An ordered monolayer of the sulfonic acid C8H18O3S (R-SO3H → RSO3* + H*, R = octyl, H* on a surface anion) on pristine m-ZrO2(-111) (2.25 molecules per square nanometre, with 1 in the computational cell) was studied in rev-vdW-DF2 (remark: not checked against measurements), where its monolayer formation energy per molecule from the uncoated substrate and the vapor (negative values favorable) equals -3.52 eV and its SAM formation energy per area vs the unfunctionalized surface and gas-phase precursor (favorable when negative) equals -7.9 eV/nm².
Within r²SCAN+rVV10 on rev-vdW-DF2 geometries, an ordered monolayer of the thiol C6H6S (R-SH → RS* + ½ H2, R = phenyl) on bare Ag(111) substrate (3.97 molecules per square nanometre, with 2 in the computational cell) (remark: not checked against measurements; without the metal adatoms that real thiolates bind) is found to have a monolayer formation energy per molecule from the uncoated substrate and the vapor (negative values favorable) of -1.18 eV.
Within BEEF-vdW on rev-vdW-DF2 geometries, an ordered monolayer of the phosphonic acid C10H6F17O3P (R-PO(OH)2 → RPO3H* + ½ H2, R = 1H,1H,2H,2H-perfluorodecyl) on clean (100) facet of TiN (3.2 molecules per square nanometre, with 2 in the computational cell) (remark: not checked against measurements) is found to have a monolayer formation energy per molecule from the uncoated substrate and the vapor (negative values favorable) of -3.55 eV and a work function of the bare surface of 3.14 eV.
Within r²SCAN+rVV10 on rev-vdW-DF2 geometries, an ordered monolayer of the carboxylic acid C7H6O2 (R-COOH → RCOO* + ½ H2, R = phenyl) on bare Co(0001) substrate (3.81 molecules per square nanometre, with 2 in the computational cell) (remark: not checked against measurements) is found to have a monolayer formation energy per molecule from the uncoated substrate and the vapor (negative values favorable) of -1.42 eV and a work function of the bare surface of 5.12 eV.
Within r²SCAN+rVV10 on rev-vdW-DF2 geometries, an ordered monolayer of the phosphonic acid C18H39O3P (R-PO(OH)2 → RPO3H* + H*, R = octadecyl, H* on a surface anion) on bare wurtzite ZnO(10-10) (2.98 molecules per square nanometre, with 1 in the computational cell) (remark: not checked against measurements) is found to have a monolayer formation energy per molecule from the uncoated substrate and the vapor (negative values favorable) of -4.87 eV.
An ordered monolayer of the phosphonic acid C11H26NO3P (R-PO(OH)2 → RPO3H* + ½ H2, R = 11-aminoundecyl) on bare Ru(0001) substrate (3.17 molecules per square nanometre, with 1 in the computational cell) was studied in r²SCAN+rVV10 on rev-vdW-DF2 geometries (remark: not checked against measurements), where its monolayer formation energy per molecule from the uncoated substrate and the vapor (negative values favorable) equals -3.18 eV and its work function of the bare surface equals 5.17 eV.
Within optB88-vdW on rev-vdW-DF2 geometries, an ordered monolayer of the phosphonic acid C10H6F17O3P (R-PO(OH)2 → RPO3H* + H*, R = 1H,1H,2H,2H-perfluorodecyl, H* on a surface anion) on pristine α-Al2O3(0001) (2.04 molecules per square nanometre, with 2 in the computational cell) (remark: not checked against measurements; protons moved, so the layer isn't quite the equation's product; includes a rearrangement of the surface) is found to have a monolayer formation energy per molecule from the uncoated substrate and the vapor (negative values favorable) of -5.31 eV.
An ordered monolayer of the phosphonic acid C18H39O3P (R-PO(OH)2 → RPO3H* + H*, R = octadecyl, H* on a surface anion) on bare (101) surface of anatase TiO2 (2.58 molecules per square nanometre, with 1 in the computational cell) was studied in r²SCAN+rVV10 on rev-vdW-DF2 geometries (remark: not checked against measurements), where its monolayer formation energy per molecule from the uncoated substrate and the vapor (negative values favorable) equals -3.95 eV.
An ordered monolayer of the silanetriol C11H26O4Si (O-H* + R-Si(OH)3 → O-Si(OH)2R* + H2O, R = 11-hydroxyundecyl) on β-Si3N4(0001) with surface densities of 6.0 nm⁻² for OH and 6.0 nm⁻² for NH (2 molecules per square nanometre, with 1 in the computational cell) was studied in BEEF-vdW on rev-vdW-DF2 geometries (remark: not checked against measurements; the silanes aren't cross-linked), where its monolayer formation energy per molecule from the uncoated substrate and the vapor (negative values favorable) equals -1.38 eV.
Within optB88-vdW on rev-vdW-DF2 geometries, an ordered monolayer of the amine C10H6F17N (R-NH2 → RNH2*, R = 1H,1H,2H,2H-perfluorodecyl) on clean (111) facet of Cu2O (2.15 molecules per square nanometre, with 2 in the computational cell) (remark: not checked against measurements; a non-stoichiometric surface may be more stable; includes a rearrangement of the surface) is found to have a monolayer formation energy per molecule from the uncoated substrate and the vapor (negative values favorable) of -2.81 eV.
An ordered monolayer of the thiol C8H18S (R-SH → RS* + H*, R = octyl, H* on a surface anion) on bare AlN(10-10) (2.59 molecules per nm², 2 per cell) was studied in BEEF-vdW on rev-vdW-DF2 geometries (remark: not checked against measurements), where its monolayer formation energy per molecule from the uncoated substrate and the vapor (negative values favorable) equals -3.27 eV.
Within r²SCAN+rVV10 on rev-vdW-DF2 geometries, an ordered monolayer of the amine C12H27N (R-NH2 → RNH2*, R = dodecyl) on pristine m-HfO2(-111) (2.29 molecules per square nanometre, with 1 in the computational cell) (remark: not checked against measurements) is found to have a monolayer formation energy per molecule from the uncoated substrate and the vapor (negative values favorable) of -2.49 eV.
Within r²SCAN+rVV10 on rev-vdW-DF2 geometries, an ordered monolayer of the thiol C11H22S (R-SH → RS* + ½ H2, R = undec-10-enyl) on bare Cu(111) substrate (4.55 molecules per square nanometre, with 1 in the computational cell) (remark: not checked against measurements; without the metal adatoms that real thiolates bind) is found to have a monolayer formation energy per molecule from the uncoated substrate and the vapor (negative values favorable) of -2.14 eV.
An ordered monolayer of the alkyne C14H26 (R-C≡CH → RCC* + ½ H2, R = dodecyl) on bare W(110) (3.54 molecules per nm², 1 per cell) was studied in optB88-vdW on rev-vdW-DF2 geometries (remark: not checked against measurements), where its monolayer formation energy per molecule from the uncoated substrate and the vapor (negative values favorable) equals -4.97 eV.
An ordered monolayer of the thiol C6H5F9S (R-SH → RS* + ½ H2, R = 1H,1H,2H,2H-perfluorohexyl) on bare Mo(110) substrate (2.86 molecules per square nanometre, with 1 in the computational cell) was studied in BEEF-vdW on rev-vdW-DF2 geometries (remark: not checked against measurements), where its monolayer formation energy per molecule from the uncoated substrate and the vapor (negative values favorable) equals -2.68 eV and its work function of the bare surface equals 4.79 eV.
Within BEEF-vdW on rev-vdW-DF2 geometries, an ordered monolayer of the carboxylic acid C9H18O2 (R-COOH → RCOO* + H*, R = octyl, H* on a surface anion) on pristine m-WO3(001) (1.84 molecules per square nanometre, with 1 in the computational cell) (remark: not checked against measurements; protons moved, so the layer isn't quite the equation's product) is found to have a monolayer formation energy per molecule from the uncoated substrate and the vapor (negative values favorable) of -1.37 eV.
Within r²SCAN+rVV10 on rev-vdW-DF2 geometries, an ordered monolayer of the thiol C8H18S (R-SH → RS* + ½ H2, R = octyl) on bare Ta(110) substrate (3.72 molecules per square nanometre, with 2 in the computational cell) (remark: not checked against measurements) is found to have a monolayer formation energy per molecule from the uncoated substrate and the vapor (negative values favorable) of -3.71 eV and a work function of the bare surface of 5.01 eV.
Within r²SCAN+rVV10 on rev-vdW-DF2 geometries, an ordered monolayer of the silanetriol C10H7F17O3Si (O-H* + R-Si(OH)3 → O-Si(OH)2R* + H2O, R = 1H,1H,2H,2H-perfluorodecyl) on OH-terminated α-quartz SiO2(0001) with 9.7 geminal OH groups per nm² (2.44 molecules per square nanometre, with 1 in the computational cell) (remark: not checked against measurements; the silanes aren't cross-linked) is found to have a monolayer formation energy per molecule from the uncoated substrate and the vapor (negative values favorable) of -1.26 eV.
An ordered monolayer of the thiol C18H38S (R-SH → RS* + ½ H2, R = octadecyl) on bare Rh(111) substrate (4.6 molecules per square nanometre, with 2 in the computational cell) was studied in rev-vdW-DF2 (remark: not checked against measurements), where its monolayer formation energy per molecule from the uncoated substrate and the vapor (negative values favorable) equals -3.42 eV, its SAM formation energy per area vs the unfunctionalized surface and gas-phase precursor (favorable when negative) equals -15.7 eV/nm² and its work function of the bare surface equals 5.46 eV.
Within optB88-vdW on rev-vdW-DF2 geometries, an ordered monolayer of the thiol C11H25NS (R-SH → RS* + ½ H2, R = 11-aminoundecyl) on bare Au(111) substrate (4.58 molecules per square nanometre, with 1 in the computational cell) (remark: not checked against measurements; without the metal adatoms that real thiolates bind; without the herringbone reconstruction) is found to have a monolayer formation energy per molecule from the uncoated substrate and the vapor (negative values favorable) of -1.91 eV.
An ordered monolayer of the alkene C12H7F17 (Si-H* + R-CH=CH2 → Si-CH2CH2R*, R = 1H,1H,2H,2H-perfluorodecyl) on Si(111), with one H on each top Si atom (3.13 molecules per nm², 2 per cell) was studied in rev-vdW-DF2 (remark: not checked against measurements), where its monolayer formation energy per molecule from the uncoated substrate and the vapor (negative values favorable) equals -2.07 eV and its SAM formation energy per area vs the unfunctionalized surface and gas-phase precursor (favorable when negative) equals -6.5 eV/nm².